First-principles data

Task: estimate the r²SCAN with HSE06 band edges result for the point defect S_O in Nb2O5 (No. 1) (site 1a at 0.62 0.4 0.85) (remark: further charges may be stable).
Answer: (+4/+2) transition level above the valence band 1.72 eV and (+4/+2) transition level below the conduction band 1.33 eV

Task: estimate the HSE result for the point defect N_O in LiNbO3-type ZnSnO3 (No. 161).
Answer: (+1/0) donor level above the valence band 0.79 eV, donor ionization energy (+1/0) 2.35 eV, acceptor ionization energy (0/−1) 2.16 eV and (0/−1) acceptor level below the conduction band 0.99 eV

Q: What does r²SCAN with HSE06 band edges give for the point defect Mg_i in antifluorite Mg2Si (in the growth that favours it most) (remark: further charges may be stable)?
A: The E_form (EF at midgap) is 0.88 eV.

Q: What does HSE give for the point defect V_Si in ZrSiO4 (No. 141) (remark: v_Si(0) can rearrange into a lower defect; the host may rearrange around v_Si(0); v_Si can rearrange into a lower defect; shallow levels aren't counted)?
A: The maximum stable defect charge q is 0 e.

Q: What does r²SCAN with HSE06 band edges give for the point defect K_Ba in BaGeTeO6 (No. 149)?
A: The zero-phonon line energy E_ZPL for capture of an electron by the defect with charge 0 is 3.79 eV, the relaxation energy for electron capture in charge state 0 is 1.30 eV, the mean energy of the phonons coupled to electron capture by a center of charge 0 is 58 meV, the HR factor S, lower limit (e⁻ capture, charge state 0) is 22.3, the classical ΔEb for nonradiative electron capture at charge 0 is 1.19 eV and the PL peak position for radiative electron capture by the 0 charge state is 2.49 eV.

Q: What does r²SCAN give for NdRh2P2 (No. 129)?
A: The cell volume per atom is 16 A^3/atom.

Q: What does r²SCAN give for a (111) slab of MgTiCo4 (No. 216) (top layer 3 Co, then Ti and, on the other side, top layer Mg, then Co)?
A: The mean E_surf is 2.17 J/m^2 and the mean tensile surface stress averaged over in-plane directions is 1.9 N/m.

Task: estimate the r²SCAN result for a (001) slab of triclinic Chevrel phase EuMo6S8 (top layer S, then Mo and, on the other side, top layer Eu, then S).
Answer: mean E_surf 0.67 J/m^2 and mean tensile surface stress averaged over in-plane directions -0.6 N/m

Q: What does r²SCAN+U give for a (010) slab of Sr3NiInO6 (No. 15) (top layer 2 Sr, then 2 O)?
A: The Ni magnetic moment (topmost sites, within atomic spheres) is 1.01 μ_B.

Q: What does r²SCAN+rVV10 with HSE06 band edges give for the point defect V_Si in SiSe2 (No. 122) (remark: further charges may be stable)?
A: The acceptor ionization energy (0/−1) is 1.83 eV, the (0/−1) acceptor level below the conduction band is 1.45 eV, the (−1/−2) double acceptor level above the valence band is 1.97 eV, the (−1/−2) double acceptor level below the conduction band is 1.30 eV, the (−3/−4) transition level above the valence band is 3.10 eV and the (−3/−4) transition level below the conduction band is 0.17 eV.

Task: estimate the HSE result for N_O-H_i in rutile GeO2 (No. 136) (remark: N_O–H_i(+6) can rearrange into a lower defect; N_O–H_i(+6) may not be converged; the host may rearrange around N_O–H_i(+6)).
Answer: metastable (+6/+5) transition level above the valence band 0.13 eV and metastable (+6/+5) transition level below the conduction band 3.61 eV

Q: What does r²SCAN give for a random solid solution of ZrO1.25S0.75 (No. 14) (remark: The cell didn't keep the structure that is given, since its atoms moved up to 1.4 Å from their sites, so its values are those of a distorted form)?
A: The formation energy per atom is -2.8 eV atom⁻¹.

Task: estimate the HSE result for a (011) slab of HgC4N3H5Cl2 (No. 11) (top layer a half layer of Hg, then H, from the bulk band edges).
Answer: valence band maximum below the vacuum level 6.9 eV

Task: estimate the r²SCAN with HSE06 band edges result for the point defect N_O in Sr2MgTeO6 (No. 12) (site 8j at 0.02 0.26 0.28).
Answer: emission FWHM at 300 K for hole capture in charge state -1 0.66 eV

Task: estimate the HSE result for the (110) surface of Er2Si2O7 (C2/m) (ending in 2 O over Er, from the bulk band edges) (remark: 4f levels left out).
Answer: conduction band minimum below the vacuum level 1.5 eV

Task: estimate the r²SCAN+rVV10 result for AgMgBr4 (No. 2).
Answer: net magnetization 0.0 μ_B/atom

Q: What does r²SCAN+rVV10 give for the (1-11) surface of Au2SnF8 (P-1) (ending in F over F and AuF)?
A: The change in distance of the outermost F atoms from the slab midplane on relaxation is -0.13 Å.

Task: estimate the r²SCAN result for a random solid solution of Ni0.5Rh1.5Ge (No. 62).
Answer: heat of mixing 0.6 meV/atom, regular-solution coefficient of the mixing energy 0.004 eV per shared site, volumetric mass density 10.58 g cm⁻³ and relative volume of mixing ΔV_mix/V_Vegard 0.9 %

Task: estimate the r²SCAN+U+rVV10 result for a (001) slab of TiCl3 (No. 15) (top layer 3 Cl, then 2 Ti, pattern: 2 of 2 that end so, from the bulk band edges).
Answer: valence band maximum below the vacuum level 6.6 eV

Task: estimate the r²SCAN result for the (101) surface of Sc3IrGa2 (P4/mmm) (ending in ScGa over ScIr).
Answer: directionally averaged tensile surface stress 1.9 N/m

Task: estimate the r²SCAN+U result for a (111) slab of PrVO3 (No. 14) (top layer 4 O, then O) (remark: 4f moments left out).
Answer: V magnetic moment (topmost sites, within atomic spheres) 1.40 μ_B

Q: What does r²SCAN give for a (001) slab of LaPdIn5 (No. 123) (top layer a half layer of Pd, then 2 In)?
A: The vacuum work function is 4.1 eV.

Q: What does r²SCAN give for a (10-10) slab of SnTaS2 (No. 194) (top layer Ta, then Sn2S4)?
A: The E_surf is 1.0 J/m^2.

Task: estimate the r²SCAN+rVV10 with HSE06 band edges result for the point defect Sn_In in orthorhombic LiInSe2 (in the growth that favours it most).
Answer: formation energy at the VBM for charge state +1 -1.20 eV and formation energy at the VBM for charge state -1 2.77 eV